DFT results

We ran DFT (LDA) on InTlB2O6 [R-3] ((11-20) plane strained biaxially by -1%) and found that its theoretical smallest direct gap is 2.330 eV. We ran DFT (LDA) on Cu8SnGe [P422] and found that its density of states within about 0.2 eV of the Fermi level is 0.277 states/eV per atom. We ran r2SCAN+D3(BJ) on C26H18Se2 [P-1] (at 2 GPa) (remark: without LO-TO splitting) and found that its highest zone-center phonon is 3246 cm-1. We ran WC on Ga2Pd2PtLa [Cmmm] ((010) plane strained biaxially by -3.6%) and found that its density of states within about 0.2 eV of the Fermi level is 0.579 states/eV per atom. We ran PBEsol+DMFT on AgCuS3 [C2] and found that its largest lasting moment of a d shell in the paramagnet is 0.013 μB, its largest instantaneous moment of a d shell is 0.345 μB and its mass enhancement of the quasiparticles is 1.001. We ran r2SCAN+rVV10 on HgCN2 [P21/c] (at 4 GPa) and found that its longest distance from Hg to its first shell of neighbours is 2.096 Å and its change in volume is -9.362 %. We ran vdW-DF-C09 on RbAuF6 [R-3] (-0.5% biaxial strain in the (0001) plane) and found that its volume is 15.2 Å³/atom. We ran PET-OMat-S (machine-learned potential) on Co14PtFe [Amm2] and found that its lowest optical phonon at the zone centre (negative if imaginary) is 92.61 cm⁻¹. We ran DFT (r2SCAN) on SrGaTaSe5 [C2/c] and found that its volume is 26.9 Å³/atom. When Rb3SbBr6 [Fm-3m] (at 6 GPa) is calculated with DFT (PBEsol), the volume is 33.4 Å³/atom. When Bi2K2RbFr3 [P3m1] is calculated with PET-MAD-S 1.6 (machine-learned potential), the lowest optical phonon at the zone centre (negative if imaginary) is 27.08 cm⁻¹. When CN2OSe2 [P2_12_12_1] is calculated with rev-vdW-DF2, the formation energy is 0.40 eV/atom. We ran DFT (r2SCAN) on MoV2CrN4 [P-3m1] ((0001) plane strained biaxially by -1%) and found that its strain normal to the (0001) plane is 0.421 %. When SnHf2 [I4/mmm] is calculated with r2SCAN+SOC (remark: doubtful: the average over energy may be far from the value at the Fermi level itself, and can even change the other way), the density of states within about 0.2 eV of the Fermi level is 0.498 states/eV per atom. When V2CrBaO8 [P-3m1] is calculated with DFT (r2SCAN), the volume is 15.1 Å³/atom. We ran rev-vdW-DF2 on ZrW3S7Te [P3m1] (+1.6% (0001) biaxial strain, out-of-plane dimension fixed) and found that its density of states within about 0.4 eV of the Fermi level is 0.176 states/eV per atom, its energy relative to the unstrained cell is 7.148 meV/atom and its mean in-plane stress, positive in tension is 3.634 GPa. When CClN [I4mm] (at 4 GPa) is calculated with DD-RSH-CAM, the theoretical smallest direct gap is 8.257 eV. When InPtSi [Pnma] is calculated with MACE-MPA-0 (machine-learned potential), the volume is 18.1 Å³/atom. When Cs2NaMnH6 [P-3m1] (spins parallel) is calculated with hybrid DFT (HSE06), the magnetic moment is 0.20 μB/atom. When Fe3PbTe2 [P63/mmc] is calculated with rVV10, the volume is 22.4 Å³/atom. We ran r2SCAN+rVV10 on ReMoNb2Se8 [P3m1] ((0001) plane strained biaxially by -3%) and found that its theoretical band gap is 0.00 eV. When WZnPb2O6 [Fm-3m] is calculated with DFT (r2SCAN), the density is 9.818 g/cm³, the mean distance to the nearest neighbour is 2.122 Å, the lattice constant a is 8.010 Å and the mean distance from the Pb site to its 12 nearest neighbours is 2.833 Å. We ran GLLB-SC on Cd2HgSnTe4 [P1] and found that its electron effective mass is 0.18 m_e. When Fe6InSi [R-3m] (spins ferromagnetic) is calculated with DFT (r2SCAN) (remark: doubtful: it includes the strain energy of another functional's geometry), the formation energy is 0.04 eV/atom.